Computed values

| Crystal | Case | Theory | Maximum harmonic vibrational wavenumber [1/cm] |
|---|---|---|---|
| water-solvated [Fe(CH₂N₅)₂(H₂O)₄] complex | octahedral, quintet, ligand bound by 2 ring N; ligand, in any protonation state: 5-aminotetrazolate | B3LYP-D4/C-PCM with no outer waters | 3828 |
| aqueous [La(C2HO4)(H2O)7]²⁺ | capped square antiprismatic, singlet, ligand bound by 2 carboxyl O, protonated at carboxyl O; ligand, in any protonation state: oxalate | B3LYP-D4/C-PCM with no outer waters | 3844 |
| [Sn(C₂H₄NO₂)(OH)₄]⁻ anion in water | octahedral, singlet, ligand bound by 1 amine N and 1 carboxyl O; ligand, in any protonation state: glycinate | B3LYP-D4/C-PCM with no outer waters | 3799 |
| [TiO(C₄H₆O₅)(H₂O)₄]2+ in water | distorted octahedral, singlet, ligand bound by 1 carboxyl O, protonated at alcohol O and carboxyl O ×2; ligand, in any protonation state: L-malate | B3LYP-D4/C-PCM with no outer waters | 3806 |
| [WCl₂(OH)₄]2− in water | octahedral, triplet | B3LYP-D4/C-PCM with no outer waters | 3772 |